Computed values

HfNi2 (Fd-3m, No. 227), same cell size and shape as HfW2 / PBE / calculated band gap 0.0 eV
HfZrSe4 (I-4m2) / HSE06 (remark: doubtful: the step to a band edge, which was taken from another method's bands, may not hold here) / calculated band gap 0.5 eV
SnGeO3 (C2/m, No. 12), (001) biaxial strain, ε = -1.5% / r2SCAN+D3(BJ) / calculated band gap 0.8 eV
WMoSe2Te2 (P-6m2, No. 187) / r2SCAN+rVV10 / calculated band gap 0.6 eV